Calculated properties

Formula & Symmetry & Method & Field gradient Vzz (Co) [×10²¹ V/m²] & Field gradient's asymmetry (Co) & Quadrupole coupling size (Co) [MHz] & Highest NQR line (Co) [MHz] \\
\hline
CoHf$_6$Pt$_2$ & Amm2 & r2SCAN & 6.20 & 0.64 & 62.9 & 12.9 \\